First-principles data

1. cerium hafnium niobium nitride Ce2HfNbN5 (space group No. 36): r2SCAN Bader partial charge averaged over Ce sites 1.87 e, Bader partial charge averaged over Hf sites 2.32 e, Bader partial charge averaged over Nb sites 2.28 e, Bader partial charge averaged over N sites -1.67 e
2. ZrCd3 intermetallic (space group No. 221): r2SCAN Bader partial charge averaged over Zr sites 1.28 e, Bader partial charge averaged over Cd sites -0.43 e
3. La12ZrIn3 intermetallic (space group No. 123): r2SCAN Bader partial charge averaged over La sites 0.50 e, Bader partial charge averaged over Zr sites -0.94 e, Bader partial charge averaged over In sites -1.69 e
4. cesium lithium calcium chloride Cs2LiCaCl5 (space group No. 36): r2SCAN+rVV10 Bader partial charge averaged over Cs sites 0.86 e, Bader partial charge averaged over Li sites 0.90 e, Bader partial charge averaged over Ca sites 1.60 e, Bader partial charge averaged over Cl sites -0.84 e
5. Fr2NaEuF6 (space group Fm-3m): r2SCAN Bader partial charge averaged over Fr sites 0.93 e, Bader partial charge averaged over Na sites 0.91 e, Bader partial charge averaged over Eu sites 2.24 e, Bader partial charge averaged over F sites -0.84 e
6. zirconium manganese germanide Zr2Mn3Ge (space group No. 12): r2SCAN Bader partial charge averaged over Zr sites 1.18 e, Bader partial charge averaged over Mn sites -0.39 e, Bader partial charge averaged over Ge sites -1.19 e
7. C12H17ClN3O6 (space group No. 43): r2SCAN+rVV10 Bader partial charge averaged over C sites 0.22 e, Bader partial charge averaged over H sites 0.10 e, Bader partial charge averaged over O sites -0.87 e, Bader partial charge averaged over N sites -0.76 e, Bader partial charge averaged over Cl sites 3.26 e
8. Ta4GeC2S (space group No. 187): r2SCAN Bader partial charge averaged over Ta sites 1.59 e, Bader partial charge averaged over Ge sites -1.02 e, Bader partial charge averaged over C sites -2.01 e, Bader partial charge averaged over S sites -1.33 e